First-principles data

According to PBEsol, Nb2V3TaN6 (P-6) has a density of 8.101 g/cm³, a mean distance to the nearest neighbour of 1.969 Å, a lattice constant a of 5.036 Å, a lattice constant c of 5.634 Å, a mean distance from Ta to its 3 nearest neighbours of 2.109 Å and a mean distance from V to its 3 nearest neighbours of 1.956 Å. According to PBEsol, Ga2Cu2SeS3 (I4/mmm) has a density of 5.688 g/cm³, a mean distance to the nearest neighbour of 2.464 Å, a lattice constant a of 5.097 Å, a lattice constant c of 9.926 Å, a mean distance from Se to its 6 nearest neighbours of 2.549 Å and a mean distance from S to its 6 nearest neighbours of 2.519 Å. According to PBE, SiGe2P4 (P21/m) has a density of 3.007 g/cm³, a mean distance to the nearest neighbour of 2.313 Å, a lattice constant a of 9.927 Å, a lattice constant b of 3.813 Å, a lattice constant c of 9.936 Å and a β of the conventional cell of 119.2 °. At the PBE+D3(BJ) level, MoSn3W4S16 (P-6m2) shows a density of 6.142 g/cm³, a mean distance to the nearest neighbour of 2.451 Å, a lattice constant a of 6.656 Å, a lattice constant c of 11.98 Å, a mean distance from Mo to its 6 nearest neighbours of 2.389 Å and a mean distance from Sn to its 6 nearest neighbours of 2.559 Å. At the PBEsol level, CsRbSBr3I3 (R3m) shows a density of 4.533 g/cm³, a mean distance to the nearest neighbour of 2.863 Å, a lattice constant a of 7.737 Å, a lattice constant c of 18.46 Å, a mean distance from Cs to its 12 nearest neighbours of 3.838 Å and a mean distance from Rb to its 12 nearest neighbours of 3.837 Å. According to PBEsol, Nb3TaAs4P4 (Cm) has a density of 7.340 g/cm³, a mean distance to the nearest neighbour of 2.514 Å, a lattice constant a of 9.096 Å, a lattice constant b of 3.308 Å, a lattice constant c of 13.38 Å and a β of the conventional cell of 96.98 °. At the PBEsol level, SnCd2Mg2SiO8 (Imm2) shows a density of 5.574 g/cm³, a mean distance to the nearest neighbour of 1.905 Å, a lattice constant a of 6.041 Å, a lattice constant b of 6.253 Å, a lattice constant c of 8.646 Å and a mean distance from Mg to its 6 nearest neighbours of 2.153 Å. At the PBE level, BiInCs2Br4Cl2 (I4/mmm) shows a density of 3.953 g/cm³, a mean distance to the nearest neighbour of 3.105 Å, a lattice constant a of 8.485 Å, a lattice constant c of 11.44 Å, a mean distance from Cl to its 2 nearest neighbours of 2.859 Å and a mean distance from Br to its 2 nearest neighbours of 3.000 Å.